First-principles data

Formula  Symmetry  Functional  Result
tetragonal Ca₅Pt₂In  I4/mcm  DFT-r2SCAN  ε2 at 3 eV excluding the intraband (Drude) term 5.7; ε2 at 5 eV excluding the intraband (Drude) term 4.7
cubic EuZn  Pm-3m  DFT-r2SCAN  ε2 at 0.5 eV excluding the intraband (Drude) term 34; ε2 at 0.75 eV excluding the intraband (Drude) term 54; ε2 at 1 eV excluding the intraband (Drude) term 28; ε2 at 1.25 eV excluding the intraband (Drude) term 27; ε2 at 1.5 eV excluding the intraband (Drude) term 18; ε2 at 2 eV excluding the intraband (Drude) term 11
orthorhombic KHg₂  Imma  DFT-r2SCAN  ε2 at 0.5 eV excluding the intraband (Drude) term 21; ε2 at 0.75 eV excluding the intraband (Drude) term 14; ε2 at 1 eV excluding the intraband (Drude) term 11; ε2 at 1.25 eV excluding the intraband (Drude) term 4.6; ε2 at 1.5 eV excluding the intraband (Drude) term 3.2; ε2 at 2 eV excluding the intraband (Drude) term 3.5
tetragonal YNiGa₃Ge  I4mm  DFT-r2SCAN  ε2 at 3 eV excluding the intraband (Drude) term 18; ε2 at 5 eV excluding the intraband (Drude) term 8.5
CaPt2Ge2  C2/m  DFT-r2SCAN  ε2 at 3 eV excluding the intraband (Drude) term 11; ε2 at 5 eV excluding the intraband (Drude) term 6.6
tetragonal LaPd₄Ag₂  I4/mmm  DFT-r2SCAN  ε2 at 3 eV excluding the intraband (Drude) term 15; ε2 at 5 eV excluding the intraband (Drude) term 6.6
tetragonal CaPd₃  I4/mmm  DFT-r2SCAN  ε2 at 3 eV excluding the intraband (Drude) term 12; ε2 at 5 eV excluding the intraband (Drude) term 6.2
tetragonal LuNiBC  P4/nmm  DFT-r2SCAN  ε2 at 0.5 eV excluding the intraband (Drude) term 14; ε2 at 0.75 eV excluding the intraband (Drude) term 22; ε2 at 1 eV excluding the intraband (Drude) term 20; ε2 at 1.25 eV excluding the intraband (Drude) term 23; ε2 at 1.5 eV excluding the intraband (Drude) term 23; ε2 at 2 eV excluding the intraband (Drude) term 21
Sr2MgPt3Al4  P-4m2  DFT-r2SCAN  ε2 at 0.5 eV excluding the intraband (Drude) term 67; ε2 at 0.75 eV excluding the intraband (Drude) term 40; ε2 at 1 eV excluding the intraband (Drude) term 37; ε2 at 1.25 eV excluding the intraband (Drude) term 29; ε2 at 1.5 eV excluding the intraband (Drude) term 18; ε2 at 2 eV excluding the intraband (Drude) term 12
orthorhombic CsRbTlBi  Imm2  r2SCAN+rVV10  ε2 at 0.5 eV excluding the intraband (Drude) term 0.02; ε2 at 0.75 eV excluding the intraband (Drude) term 5.8; ε2 at 1 eV excluding the intraband (Drude) term 10; ε2 at 1.25 eV excluding the intraband (Drude) term 15; ε2 at 1.5 eV excluding the intraband (Drude) term 11; ε2 at 2 eV excluding the intraband (Drude) term 6.3
Heusler ScPd₂Al  Fm-3m  DFT-r2SCAN  ε2 at 3 eV excluding the intraband (Drude) term 7.0; ε2 at 5 eV excluding the intraband (Drude) term 7.9
Nb4NiC2  Cmcm  DFT-r2SCAN  ε2 at 0.5 eV excluding the intraband (Drude) term 87; ε2 at 0.75 eV excluding the intraband (Drude) term 55; ε2 at 1 eV excluding the intraband (Drude) term 44; ε2 at 1.25 eV excluding the intraband (Drude) term 29; ε2 at 1.5 eV excluding the intraband (Drude) term 25; ε2 at 2 eV excluding the intraband (Drude) term 22
tetragonal Mg₂Ni₄C  I4₁/amd  DFT-r2SCAN  ε2 at 0.5 eV excluding the intraband (Drude) term 103; ε2 at 0.75 eV excluding the intraband (Drude) term 49; ε2 at 1 eV excluding the intraband (Drude) term 31; ε2 at 1.25 eV excluding the intraband (Drude) term 30; ε2 at 1.5 eV excluding the intraband (Drude) term 20; ε2 at 2 eV excluding the intraband (Drude) term 15
Lu5Pb3  P63/mcm  DFT-r2SCAN  ε2 at 3 eV excluding the intraband (Drude) term 16; ε2 at 5 eV excluding the intraband (Drude) term 9.2
CuAu5Al4  Immm  DFT-r2SCAN  ε2 at 3 eV excluding the intraband (Drude) term 11; ε2 at 5 eV excluding the intraband (Drude) term 4.7
tetragonal Y₄Rh₃Au  P4/mmm  DFT-r2SCAN  ε2 at 0.5 eV excluding the intraband (Drude) term 70; ε2 at 0.75 eV excluding the intraband (Drude) term 33; ε2 at 1 eV excluding the intraband (Drude) term 20; ε2 at 1.25 eV excluding the intraband (Drude) term 16; ε2 at 1.5 eV excluding the intraband (Drude) term 13; ε2 at 2 eV excluding the intraband (Drude) term 8.6
cubic DyNi₄Cd  F-43m  DFT-r2SCAN  ε2 at 3 eV excluding the intraband (Drude) term 9.7; ε2 at 5 eV excluding the intraband (Drude) term 7.8
NiIrO4  I41md  r2SCAN+U  ε2 at 3 eV excluding the intraband (Drude) term 3.7; ε2 at 5 eV excluding the intraband (Drude) term 3.7
tetragonal GdB₂C₂  P4/mbm  DFT-r2SCAN  ε2 at 0.5 eV excluding the intraband (Drude) term 44; ε2 at 0.75 eV excluding the intraband (Drude) term 15; ε2 at 1 eV excluding the intraband (Drude) term 5.0; ε2 at 1.25 eV excluding the intraband (Drude) term 2.9; ε2 at 1.5 eV excluding the intraband (Drude) term 3.6; ε2 at 2 eV excluding the intraband (Drude) term 5.3
orthorhombic Mg₂PtAg  Pmmm  DFT-r2SCAN  ε2 at 3 eV excluding the intraband (Drude) term 6.5; ε2 at 5 eV excluding the intraband (Drude) term 3.6
tetragonal Pd₉AlSn₂  P4/mmm  DFT-r2SCAN  ε2 at 3 eV excluding the intraband (Drude) term 12; ε2 at 5 eV excluding the intraband (Drude) term 5.2
tetragonal La₂CoAgIn  P4/mmm  DFT-r2SCAN  ε2 at 3 eV excluding the intraband (Drude) term 10; ε2 at 5 eV excluding the intraband (Drude) term 6.2
monoclinic Ba₂PtSn  P2₁/m  DFT-r2SCAN  ε2 at 0.5 eV excluding the intraband (Drude) term 27; ε2 at 0.75 eV excluding the intraband (Drude) term 13; ε2 at 1 eV excluding the intraband (Drude) term 12; ε2 at 1.25 eV excluding the intraband (Drude) term 23; ε2 at 1.5 eV excluding the intraband (Drude) term 16; ε2 at 2 eV excluding the intraband (Drude) term 10
monoclinic Ru₂Ir  C2/m  DFT-r2SCAN  ε2 at 0.5 eV excluding the intraband (Drude) term 72; ε2 at 0.75 eV excluding the intraband (Drude) term 51; ε2 at 1 eV excluding the intraband (Drude) term 45; ε2 at 1.25 eV excluding the intraband (Drude) term 36; ε2 at 1.5 eV excluding the intraband (Drude) term 40; ε2 at 2 eV excluding the intraband (Drude) term 45